Calculated properties

With transition-state theory on optB88-vdW//r²SCAN+rVV10, we obtain for the reaction O-H* + Mo(C6H6)2 → O-Mo(C6H6)(C6H6·H)* on wurtzite CoO(0001) with 5.7 bridging OH per nm² (a model of cobalt's native oxide) (1.40 nm² cell, gas at 10 Pa) (remark: r2SCAN+rVV10 missed its lab check on sticking probabilities; a lower path may exist; this method nearly closes the oxide's gap; with estimated vibrations) a lg(k/s⁻¹) for the reaction starting from the adsorbed state, 250 °C of -1.3.

With transition-state theory on ωB97M-V//r²SCAN+rVV10, we obtain for the reaction CoCp(CO)2 → Co(CO)2* + C5H5* (CoCp(CO)2 = dicarbonyl(cyclopentadienyl)cobalt) on OH-terminated amorphous HfO<sub>2</sub> (6.7 OH nm⁻²) (lateral cell area 1.19 nm², under 10 Pa of gas) (remark: r2SCAN+rVV10 missed its lab check on sticking probabilities; a lower path may exist; one patch of a glass that a learned potential made; the saddle may be that of another motion; with estimated vibrations) a lg(k/s⁻¹) for the reaction starting from the adsorbed state, 250 °C of -8.2.

Calculations on the reaction Ru(tmm)(CO)3 → Ru(tmm)(CO)2* + CO* (Ru(tmm)(CO)3 = tricarbonyl(trimethylenemethane)ruthenium) at a full inhibitor layer of butylamine (bound by BuNH2 → C4H10N* + ½ H2; 6.1 per nm²) on clean Cu(111) (lateral cell area 1.48 nm², under 10 Pa of gas) with transition-state theory on rev-vdW-DF2//r²SCAN+rVV10 (remark: not checked against measurements; a surface atom is drawn up, over an unknown barrier; from a constrained structure, not a true saddle; with estimated vibrations) yield a lg(k/s⁻¹) for the reaction starting from the adsorbed state, 250 °C of -34.4.

Calculations on the reaction Ru(chd)(C6H5)* + H2 → RuH(C6H5)(chd·H)* on Cu2O(100) with 5.6 bridging OH per nm² (a model of copper's native oxide), carrying the product of Ru(C6H6)(chd) → C12H13Ru* + H* (by C-H scission, and then H2O leaves to the gas, taking the surface's OH with it) (lateral cell area 1.43 nm², under 10 Pa of gas) with transition-state theory on HSE06-D3(BJ)//r²SCAN+rVV10 (remark: not checked against measurements; a barrierless path may exist; a lower path may exist; the precursor's own reaction is doubtful; with estimated vibrations) yield a lg(k/s⁻¹) for the reaction starting from the adsorbed state, 250 °C of -5.1.

Calculations on the reaction HfCp2Me2 → Hf(C5H5)Me2* + C5H5* (HfCp2Me2 = bis(cyclopentadienyl)dimethylhafnium) at a full inhibitor layer of 3-hexyne (bound by hexyne → C6H9* + ½ H2; 3.2 per nm²) on clean Ru(0001) (lateral cell area 1.57 nm², under 10 Pa of gas) with transition-state theory on rev-vdW-DF2//r²SCAN+rVV10 (remark: not checked against measurements; from a constrained structure, not a true saddle; with estimated vibrations) yield a lg(k/s⁻¹) for the reaction starting from the adsorbed state, 250 °C of -27.5.

Calculations on the reaction [C4H7O2]* + Ru(EtCp)2 → EtCp* + [C4H7O2]Ru(EtCp)* (Ru(EtCp)2 = bis(ethylcyclopentadienyl)ruthenium) at a full inhibitor layer of butanoic acid (bound by nPrCOOH → C4H7O2* + ½ H2; 5.6 per nm²) on TiN (100), bare (lateral cell area 1.78 nm², under 10 Pa of gas) with transition-state theory on rev-vdW-DF2//r²SCAN+rVV10 (remark: not checked against measurements; from a constrained structure, not a true saddle; with estimated vibrations) yield a lg(k/s⁻¹) for the reaction starting from the adsorbed state, 250 °C of -65.4.

With transition-state theory on optB88-vdW//r²SCAN+rVV10, we obtain for the reaction O-H* + MoF6 → O-MoF5* + HF (with that O pulled off the surface in the product's settled form) on hexagonal-phase La<sub>2</sub>O<sub>3</sub>(0001) hydroxylated to 10.0 OH groups/nm² (lateral cell area 1.20 nm², under 10 Pa of gas) (remark: r2SCAN+rVV10 missed its lab check on sticking probabilities; a higher saddle may lie on the way; an unconfirmed saddle; an upper limit; includes a surface proton's move; the slab has a lower form; the surface has many forms, and lower ones may exist) a lg(k/s⁻¹) for the reaction starting from the adsorbed state, 250 °C of -4.6.

Calculations on the reaction [C6H5N]H* + SiH3(NSi2H6) → [C6H5N]SiH3* + disilazane at a full inhibitor layer of aniline (bound by aniline → C6H6N* + ½ H2; 2.7 per nm²) on clean W(110) (lateral cell area 1.48 nm², under 10 Pa of gas) with transition-state theory on optB88-vdW//r²SCAN+rVV10 (remark: not checked against measurements; from a constrained structure, not a true saddle; with estimated vibrations) yield a lg(k/s⁻¹) for the reaction starting from the adsorbed state, 250 °C of 1.8.

With transition-state theory on rev-vdW-DF2//r²SCAN+rVV10, we obtain for the reaction Co(CO)2* + H2 → CoH(CO)2* + H* (with that H on an atom that held the fragment) on a-Al<sub>2</sub>O<sub>3</sub>/O-Co(CO)<sub>2</sub>* with 7.2 OH nm⁻², formed via O-H* + CoCp(CO)2 → O-Co(CO)<sub>2</sub>* + CpH (lateral cell area 1.11 nm², under 10 Pa of gas) (remark: not checked against measurements; one patch of a glass that a learned potential made; the slab has a lower form; with estimated vibrations) a lg(k/s⁻¹) for the reaction starting from the adsorbed state, 250 °C of 2.7.

With transition-state theory on HSE06-D3(BJ)//r²SCAN+rVV10, we obtain for the reaction HfCp(NMe2)3 → Hf(C5H5)(NMe2)2* + NMe2* (opening one of the surface's Si-O bonds; HfCp(NMe2)3 = (cyclopentadienyl)tris(dimethylamido)hafnium) on Si-H-terminated α-cristobalite SiO<sub>2</sub>(101) (4.9 groups/nm²) (lateral cell area 1.63 nm², under 10 Pa of gas) (remark: r2SCAN+rVV10 missed its lab check on sticking probabilities; a lower path may exist; with estimated vibrations) a lg(k/s⁻¹) for the reaction starting from the adsorbed state, 250 °C of -17.6.

With transition-state theory on rev-vdW-DF2//r²SCAN+rVV10, we obtain for the reaction Ge-H* + SiCl4 → Ge-SiCl3* + HCl on 2×1 reconstruction of the Si<sub>0.5</sub>Ge<sub>0.5</sub> (100) surface terminated with one hydrogen per dimerized atom (lateral cell area 1.22 nm², under 10 Pa of gas) (remark: this method missed its lab check on sticking probabilities; one random arrangement of the alloy; other bonds change too; with estimated vibrations) a lg(k/s⁻¹) for the reaction starting from the adsorbed state, 250 °C of -3.4.

With transition-state theory on ωB97M-V//r²SCAN+rVV10, we obtain for the reaction O-H* + HfCl4 → O-HfCl3* + HCl at a full inhibitor layer of ethanol (bound by EtOH + OH* → C2H5O* + H2O; 3.4 per nm²), less one molecule per cell, on amorphous MoO<sub>3</sub>, OH coverage 4.1 nm⁻² (native MoOx model) (lateral cell area 1.46 nm², under 10 Pa of gas) (remark: not checked against measurements; from a constrained structure, not a true saddle; one patch of a glass that a learned potential made; the products lie above the transition state; with estimated vibrations) a lg(k/s⁻¹) for the reaction starting from the adsorbed state, 250 °C of 4.5.